According to r2SCAN on HSE06 geometries, the Cu_La defect in hexagonal La2O3 (P-3m1, #164) (charge +2, spin 1, about C1 symmetry, nucleus: La with 7 O at 2.34 to 2.81 Å, 2.72 Å from the atom with the most spin, mean of 2 alike) (remark: a lower, rearranged state exists; the isotropic part lacks core polarization) has an isotropic part of the ¹³⁹La hyperfine tensor of -6.66 MHz and a lanthanum-139 axial hyperfine parameter b (with A∥ = a + 2b) of -0.65 MHz.